HSE06 + one-dimensional multiphonon theory run on baddeleyite-type HfO2, Ti_Hf–Vac_O complex, on O bonded to 4 Hf at 2.20 Å on average, magnetization 1 μB per cell at charge -1 and 2 μB per cell at charge -2 (remark: such values missed their lab check badly, and real capture can be far faster) finished: direct NMP electron capture cross section, 300 K, charge state -1 = 2.1e-17 cm², direct NMP electron capture cross section, 150 K, charge state -1 = 5.4e-18 cm², direct NMP electron capture cross section, 450 K, charge state -1 = 3.8e-17 cm², electron trapping coefficient at 300 K via direct multiphonon emission, trap charge state -1 prior to capture = 2e-10 cm³/s, activation energy of the electron capture cross-section near 300 K, charge state -1 = 0.04 eV